- Hf0.9Mg0.1O1.38N0.35 deposited on SiGe: r2SCAN with hybrid band edges (remark: a learned potential made the glass; this method failed its lab check) conduction band discontinuity (barrier for electrons) 1.628 eV, valence band discontinuity (barrier for holes) 2.249 eV
- Rh(111) on Hf-ended SrHfO3(101) (orthorhombic perovskite structure): r2SCAN+rVV10 with HSE06 band edges n-type barrier height 3.03 eV
- Y0.9Ca0.1O1.45 deposited on gallium nitride: r2SCAN with hybrid band edges (remark: a learned potential made the glass; this method failed a lab check: barrier for electrons) conduction band discontinuity (barrier for electrons) 1.35 eV
- dinickel silicide on a germanium(001) substrate: r2SCAN with HSE06 band edges n-type barrier height 0.63 eV, p-type barrier height 0.02 eV
- substitutional Mg on the Ga site at the Ag(110)/GaAs(110) interface, 2.2×10¹⁴ per cm²: HSE06 hybrid DFT (remark: an idealized interface; the same calculation in r2SCAN failed its lab check on Si and Ge) electron barrier height 0.98 eV, hole Schottky barrier height 0.37 eV
- cubic gallium nitride (110) contacted by trigonal IrGe4(10-11): r2SCAN+rVV10 with HSE06 band edges (remark: this method failed a lab check: a barrier's change between two metals on one substrate) n-type barrier height 0.94 eV, p-type barrier height 2.06 eV
- ScSi(010)/Si(001) contact with B dopant atoms on interfacial Si sites, 1.69×10¹⁴ per cm²: r2SCAN meta-GGA (remark: another sort of site lies lower; a nearly equal site gives another shift; the Fermi level reaches a band edge; a lone dopant may differ; an idealized interface; this method failed its lab check) electron barrier height 0.06 eV, hole Schottky barrier height 0.72 eV
- tin on an InAlAs2(110) substrate: r2SCAN with HSE06 band edges (remark: this method failed a lab check: a barrier's change between two contacts on one III–V crystal; this method failed a lab check: a barrier's change between two nitrides or other such compounds on Si or Ge) n-type barrier height 0.56 eV, p-type barrier height 0.80 eV
- Y on AlN(0001): r2SCAN with HSE06 band edges (remark: this method failed its lab check) n-type barrier height 1.51 eV, p-type barrier height 4.09 eV
- silver on an indium phosphide (110) substrate: r2SCAN with HSE06 band edges (remark: this method failed a lab check: a barrier's change between two contacts on one III–V crystal; this method failed a lab check: a barrier's change between two nitrides or other such compounds on Si or Ge) n-type barrier height 0.51 eV, p-type barrier height 0.83 eV [measured: Ag on InP: Schottky barrier for electrons = 0.54 eV (single crystal, (110) face, n-type, clean UHV-cleaved surface, I-V), Schottky barrier for holes = 0.74 eV ((111) face, 300 K, p-type, chemically etched surface, photoresponse)]
- ditungsten boride on an indium arsenide (110) substrate: r2SCAN with HSE06 band edges (remark: this method failed its lab check) n-type barrier height -0.62 eV, p-type barrier height 0.87 eV
- trinickel silicide on a silicon(001) substrate, with Li segregated at the interface: r2SCAN with HSE06 band edges (remark: this method failed its lab check) n-type barrier height 0.43 eV, p-type barrier height 0.69 eV
- Si0.6Al0.4O1.8 deposited on monolayer molybdenum diselenide: r2SCAN with hybrid band edges (remark: a learned potential made the glass; this method failed its lab check) conduction band discontinuity (barrier for electrons) 2.117 eV, valence band discontinuity (barrier for holes) 4.793 eV
- Si0.9Hf0.1O2 deposited on monolayer tungsten disulfide: r2SCAN with hybrid band edges (remark: a learned potential made the glass; this method failed its lab check) conduction band discontinuity (barrier for electrons) 2.865 eV, valence band discontinuity (barrier for holes) 4.177 eV
- Al0.6Ta0.4O1.9 deposited on germanium: r2SCAN with hybrid band edges (remark: a learned potential made the glass; this method failed its lab check) conduction band discontinuity (barrier for electrons) 2.31 eV, valence band discontinuity (barrier for holes) 3.56 eV
- Gd3Si5 on a silicon(110) substrate, with Se segregated at the interface: r2SCAN with HSE06 band edges (remark: this method failed its lab check; 4f levels left out) n-type barrier height 0.49 eV, p-type barrier height 0.63 eV